We ran r2SCAN+U+rVV10 on a CuMg(OH)₃(100) slab in #19 and found that its VBM depth below vacuum is 5.0 eV.

When KSr₄Ti₂Ta₆Ru₁₆Sn₈ in #139 is calculated with r2SCAN+rVV10, the V/N is 20 Å^3/atom.

When Mg3Hf4Co4Cu3Sb7 in R3 is calculated with r2SCAN meta-GGA, the V/N is 19 Å^3/atom.

We ran DFT (PBEsol) on InSbO₄ in #83 (face: (1 3 1)) and found that its proportion of the equilibrium crystal habit covered by {131} faces is 30 %.